Q: What does PET-MAD-S 1.6 (machine-learned potential) give for Li2LaYCu4P4 (P-3m1) (2 + 2 superlattice)?
A: The formation energy is -0.9 eV per atom.

Task: estimate the DFT-PBEsol result for KNaTe (P4/nmm).
Answer: m_e* 0.22 m0

Task: estimate the DFT-HSE06 result for PdCuTe2Se2 (P2/m) (periodic 1/1 multilayer).
Answer: atomic volume 22 Å³ per atom

Task: estimate the RPA@r2SCAN result for TiTaNbCo (F-43m).
Answer: formation energy 0.0 eV per atom